At the r2SCAN with spin–orbit coupling level, p-type conduction in Ag₃Cu₃P₂S₈ in P1, #1 shows a peak relaxation-time-normalized power factor at 300 K with S at least 100 μV K⁻¹ in absolute value of 5.0 ×10¹⁰ W/(m K² s).
According to r2SCAN, BaSc₂F₈ in C2/m, #12 has a Ba phonon band center of 110 cm⁻¹, a Sc phonon band center of 281 cm⁻¹ and a F phonon band center of 296 cm⁻¹.